Calculated properties

According to PBEsol on HSE06 bands + SOC, MgGeAs2 (I-42d) has a μ$_{n}$ (directional avg., T = 300 K) of 3218 cm² V⁻¹ s⁻¹, a μ$_{e}$ in the basal plane at room temperature of 3147 cm² V⁻¹ s⁻¹, a μ$_{n}$ (∥ c, T = 300 K) of 3359 cm² V⁻¹ s⁻¹, a directionally averaged hole mobility at room temperature of 473.9 cm² V⁻¹ s⁻¹, a hole mobility in the ab plane at room temperature of 346.8 cm² V⁻¹ s⁻¹ and an out-of-plane (c-axis) hole mobility at room temperature of 728.3 cm² V⁻¹ s⁻¹.

According to PBEsol on HSE06 bands + SOC, zinc silicon nitride (ZnSiN$_{2}$) (#166) (+1% strain applied along the [0001] axis) has a μ$_{n}$ (directional avg., T = 300 K) of 118.9 cm² V⁻¹ s⁻¹, a longitudinal electron mobility (parallel to stress, 300 K) of 131.0 cm² V⁻¹ s⁻¹ and a mean electron mobility transverse to the applied stress at room temperature of 112.9 cm² V⁻¹ s⁻¹.